Simulation summary

wurtzite AlN, Ca substitutional on Al (Ca$_{Al}$), ground-state structure at each charge state q; HSE06 (remark: not checked against measurements); defect level E(+1/0) − E$_v$, hydrostatic strain with ΔV/V₀ = -1.5%: 0.471 eV; defect level E(+1/0) − E$_v$, hydrostatic strain with ΔV/V₀ = +1.5%: 0.480 eV; (+1/0) charge transition level above the VBM at -2% biaxial strain in the (001) plane: 0.668 eV; (+1/0) charge transition level above the VBM at +2% biaxial strain in the (001) plane: 0.289 eV; defect level E(+1/0) − E$_v$ in the most stable orientation, uniaxially stressed along [100] to -1% strain: 0.515 eV; defect level E(+1/0) − E$_v$ in the most stable orientation, uniaxially stressed along [100] to +1% strain: 0.440 eV
Zn_1 on monolayer WSe$_2$, without surface reaction; HSE06+D3(BJ)//r²SCAN+rVV10 (remark: the same calculation in r2SCAN+rVV10 missed its lab check); adatom adsorption energy vs. free atom, sign chosen so that positive means bound: 0.43 eV
monoclinic InGaZnO$_4$ [P2/m], Ir substitutional on Ga (Ir$_{Ga}$), Ga and Zn ordered in rows, charge +3, spin 1/2, about Cs symmetry, nucleus: Zn with 4 O at 1.92 to 2.22 Å, 3.46 Å from the atom with the most spin, mean of 2 alike; HSE06; ⁶⁷Zn quadrupolar coupling constant C$_Q$: 36.7 MHz; quadrupolar asymmetry parameter η$_Q$: 0.13; net spin within the atom's Voronoi cell: -0.001 electrons; l = 1 component of the spin population in the atom's PAW sphere: -0.001 electrons
amorphous SiO2 with 4.1 OH per nm², reaction O-H* + MoCl5 → O-MoCl4* + HCl at a full inhibitor layer of CF3COOH (bound by CF3COOH + OH* → C2O2F3* + H2O; 3.4 per nm²), less one molecule per cell,, 1.45 nm² cell, gas at 10 Pa; transition-state theory on optB88-vdW//r²SCAN+rVV10 (remark: not checked against measurements; one patch of a glass that a learned potential made; the slab has a lower form; with estimated vibrations); log10 of the site-normalized net reaction rate in s⁻¹ at 250 °C, with competing channels neglected: -2.5; log10 of the site-normalized net reaction rate in s⁻¹ at 400 °C, with competing channels neglected: -2.2; log10 of the site-normalized net reaction rate in s⁻¹ at 550 °C, with competing channels neglected: -1.9
gas-phase reaction Nb3F15 → 3 NbF5; r²SCAN-D4//PBE0-D3(BJ) (remark: not checked against measurements); enthalpy of dissociation at 298 K: 174.3 kJ/mol
gaseous GeCl2(CO)⁻, doublet, anion of: carbonyldichlorogermanium; ωB97X-D3(BJ); Ge partial atomic charge (Hirshfeld): 0.03 e; per-atom Cl Hirshfeld charge: -0.34 e; sum of Hirshfeld atomic charges over the CO ligand: -0.35 e; spin population (Hirshfeld) of the germanium atom: 0.33; Hirshfeld spin density on each chlorine atom: 0.02; Hirshfeld spin on the bound CO: 0.62
fluorinated monoclinic ZrO2(-111), with 18.0 F per nm², etch step HF(g) → F (on 1 Zr) + H (on 1 O) (HF splitting its H-F bond, starting over Zr and O), 1.33 nm² supercell; r²SCAN+rVV10 (remark: the surface is metastable, as it has a lower form); slab HOMO energy vs. vacuum before the reaction step: -9.63 eV; position of the slab's lowest empty level prior to reaction, with the vacuum level set to zero: -4.92 eV; difference in outward supercell dipole between the transition state and the starting surface (TS minus surface): -0.14 e Å
amorphous HfO2 with 6.7 OH per nm², Si atom (bonded to N and 3 C) of intact adsorbed trimethyl(pyrrolidino)silane, coverage 0.84 per nm²; r²SCAN ΔSCF on r²SCAN+rVV10 geometries (remark: not checked against measurements; one small patch, and a learned potential made the glass); core-level Si 2p3/2 binding-energy shift (relative to Si bonded to N and 3 C in gaseous SiMe3(NC4H8)): -0.35 eV; initial-state part of the Si 2p3/2 shift (relative to Si bonded to N and 3 C in gaseous SiMe3(NC4H8)): 0.66 eV; final-state (screening) part of the Si 2p3/2 shift (relative to Si bonded to N and 3 C in gaseous SiMe3(NC4H8)): -1.01 eV